First-principles data

We ran PBEsol on BiP6 (space group P-1) and found that its atomic volume is 18.4 A^3/atom.
When rhombohedral ordered Ga0.2Al0.8Sb (space group R3m, #160) is calculated with PBEsol, the atomic volume is 29.1 A^3/atom.
When cubic ordered NaBr0.75Cl0.25 (space group Pm-3m, #221) is calculated with PBEsol, the atomic volume is 24.9 A^3/atom.
When trigonal GeTiO4 (space group P321, #150) is calculated with SevenNet-l3i5 (machine-learned potential), the atomic volume is 20.3 A^3/atom.